At the PBE+D3(BJ) level, a nanosheet of SnSSe in Cm (2L) (remark: doubtful) shows a hole mass (harmonic mean over directions) of 0.420 m_e.
According to PBE+D3(BJ), NaLi7F8 in Fm-3m (remark: doubtful) has a hole mass (harmonic mean over directions) of 2.531 m_e.
At the PBE+D3 level, PbSiN2 in P3m1 shows a hole mass (harmonic mean over directions) of 0.426 m_e.
At the PBE+D3(BJ) level, Bi2InSbSe6 in Cm shows a hole mass (harmonic mean over directions) of 0.470 m_e.
At the DFT-LDA level, WMoSeTe3 in Pm shows a hole mass (harmonic mean over directions) of 1.506 m_e.
According to PBE+D3(BJ), a nanosheet of Mo3S4SeTe in Cm (3L) has a hole mass (harmonic mean over directions) of 1.348 m_e.
According to AM05, PbCaZrTiO6 in I-4 has a hole mass (harmonic mean over directions) of 1.334 m_e.
At the DFT-LDA level, a nanosheet of yttrium chloride in C2/m (2L) (remark: doubtful) shows a hole mass (harmonic mean over directions) of 4.394 m_e.